Computed values

Compound; System; Functional; Remark; Result
threefold-coordinated Si atom bonded to two Si and one O, close to the HfSiO₄/Si(001) interface; 0.7 Å into the Si from interface 1, the upper (001) face of Si against HfSiO4, total charge 0, reaction: Si• + H2O → Si-OH + H; HSE06; "one path at one site in one model; the released atom ends up bonded, not free; more than one step, with one saddle converged; not checked against measurements"; ETS relative to neutral DB + H₂O(g) 0.46 eV
germanium dangling bond with three silicon neighbors near the interface between SiO₂ and relaxed Si₀.₇₅Ge₀.₂₅(001); 0.5 Å into the Si0.75Ge0.25 from interface 2, total charge 0, reaction: Ge• + H2O → Ge-OH + H; HISS; "one path at one site in one model; the released atom ends up bonded, not free; an end point may not be fully relaxed; not checked against measurements"; "ETS relative to neutral DB + H₂O(g) 1.27 eV; final-state energy relative to the isolated neutral dangling bond and gas-phase H₂O 0.40 eV"